Computed values

delafossite AgInO2 (space group R-3m)
functional: PBEsol on HSE06 bands+SOC
μ_n (directional avg., T = 300 K): 302.2 cm²/Vs
mobility of electrons within the basal plane at room temperature: 268.3 cm²/Vs
electron mobility along the c axis at room temperature: 370.1 cm²/Vs
electron mobility along the stress direction at room temperature: 268.3 cm²/Vs
electron mobility μ_e at room temperature averaged over directions normal to the stress axis: 319.2 cm²/Vs
hole mobility μ_h at room temperature (averaged over directions): 15.97 cm²/Vs
experiment: AgInO2 (delafossite, R-3m): electron mobility 1.4 cm²/(V s) (film, 3.3e+20 carriers per cm³, 298 K, Hall mobility, Sn-doped, degenerate n-type), electron mobility 1.4 cm²/(V s) (film, 3.3e+20 carriers per cm³, 298 K, Hall mobility, n-type, Sn doped)

In3Al2ScSe6 (space group #8)
functional: DFT (PBEsol)
Hill shear modulus: 25.83 GPa
Young's modulus (Voigt–Reuss–Hill average): 66.18 GPa
frequency of the highest optical mode at Γ in the computed cell: 315.2 cm⁻¹
ΔH_mix relative to ScInSe2 (R3m) and AlInSe2 (R3m): 19.66 meV/atom
Poisson's ratio (Hill): 0.281
speed of sound (longitudinal, polycrystalline): 3.942 km s⁻¹

PtRhMo4Nb2 (space group #47)
functional: DFT-LDA
density of electronic states g(E) within roughly 0.2 eV on either side of the Fermi level: 1.320 states/eV per atom

TiGeO4 (space group #65), under uniaxial strain of -0.75% in the [001] direction
functional: DFT (PBEsol)
lowest zone-center optical phonon frequency (negative if imaginary): 123.7 cm⁻¹
direction-averaged lattice contribution to the thermal conductivity at room temperature: 20.49 W/(m·K)
mean phonon thermal conductivity κ_ph at room temperature, excluding phonon-isotope scattering: 20.86 W/(m·K)

Hf2SSe3 (space group #2), in the Ti2SSe3 lattice
functional: rVV10
density of electronic states g(E) within roughly 0.4 eV on either side of the Fermi level: 0.153 states/eV per atom

AgKAsCl6 (space group #5)
functional: DFT (r2SCAN)
atomic volume: 29 Å3/atom

Cu4MgP2 (space group #136)
functional: DFT (r2SCAN)
ΔE_f: -0.3 eV atom⁻¹

InAsO3 (space group #160)
functional: DFT (PBEsol)
static relative permittivity: 8

η-Ti3N2, pressurized to 15 GPa
functional: GFN1-xTB (tight binding)
lowest zone-center optical phonon frequency (negative if imaginary): 160.9 cm⁻¹

AlBNAs (space group R3m), -1% biaxial strain in the (11-20) plane
functional: hybrid DFT (HSE06)
theoretical bandgap energy: 0.9 eV

TiMoN (space group P4/nmm)
functional: DFT (r2SCAN)
density: 7.410 g/cm³
average nearest-neighbor distance: 2.074 Å
a-axis lattice constant: 3.053 Å
c: 7.589 Å
first-shell ⟨d⟩ at the Mo site: 2.107 Å

ZrTi2Ni3Si3 (space group P3m1), +1.5% biaxial strain in the (0001) plane
functional: DFT (r2SCAN)
remark: doubtful
average electronic part of the relative permittivity: 19.35
mean long-wavelength refractive index: 4.399